{"formula": "Ti2P4S", "sg": "P-6m2, #187", "xc": "PET-OMAD-S (machine-learned potential)", "remark": "without LO-TO splitting", "maximum zone-center phonon frequency (no LO-TO splitting) [cm^-1]": 489}